formula; theory; remark; hole barrier from the lower sheet into the upper [eV]
ZrSSe/HfS2 bilayer; r2SCAN+rVV10 with HSE06 band edges; this method failed a lab check: barrier for holes; -0.553